compound	symmetry	system	theory	result
cubic Sn₄Pt₄Hf₃Lu	No. 215	-	DFT-r2SCAN	K0 141 GPa
orthorhombic Cu₂GeTe₂S(0 1 0) surface	No. 44	-	DFT-r2SCAN	work function 4.92 eV
monoclinic Be₂₄Mg₆Se₂₅S₅(0 1 1) surface	No. 6	-	r2SCAN+rVV10	surface energy γ 0.75 J m⁻²
orthorhombic NbO₅As	No. 19	-	DFT-r2SCAN	mass per unit volume 3.86 g/cm^3; crystal binding energy relative to isolated atoms 5.47 eV/atom
tetragonal La₄Si₂O₇S₃	No. 141	-	an optimally tuned hybrid with spin-orbit coupling	theoretical Eg 4.51 eV
Nb2CN	P63/mmc	-	DFT-r2SCAN	formation energy -0.93 eV/atom
trigonal GaInPtCa₂As₃	No. 164	-	r2SCAN+rVV10	mass per unit volume 6.02 g/cm^3; E_compound − E_competing phases 83 meV/atom; crystal binding energy relative to isolated atoms 4.05 eV/atom; total density of states (TDOS) at EF 0.26 per eV per atom
famatinite Cu3SbS4	I-42m	-	DFT-r2SCAN	net spin moment 0.00 Bohr magnetons per atom
rhombohedral NbTi₄C₃N₂	No. 166	spin-orbit: if heavy	linear response in r2SCAN	electron-phonon mass enhancement parameter λ 0.45
tetragonal In₂KPTe₂	No. 115	-	DFT-HSE06	theoretical Eg^dir 1.39 eV
triclinic Ga₂OF₄(1 0 1) surface	No. 2	-	r2SCAN+rVV10	surface energy γ 0.97 J m⁻²
triclinic Ga₂GeO₅	No. 2	-	Boltzmann equation in the hybrid HSE06	wave-like tunneling fraction of κL at 300 K from the Boltzmann transport equation with HSE06 7.49 %; κ_lat anisotropy (most conductive over least conductive direction) at T = 300 K in HSE06 1.4; HSE06 lattice thermal conductivity along the least conductive direction at 300 K 7.24 W/m-K; average frequency-normalised phonon broadening at 300 K at the HSE06 level 1.8 %; average lattice thermal conductivity at 300 K from the Boltzmann transport equation (HSE06) 8.65 W/m-K